DFT results

| crystal | space group | method | result |
|---|---|---|---|
| Cu₂HgSiTe₂Se₂ | No. 42 | r²SCAN+rVV10 | net moment 0.00 μB per atom |
| Ag₂SiTeS₂ | No. 36 | HSE06+D3 | energy of formation -0.31 eV per atom |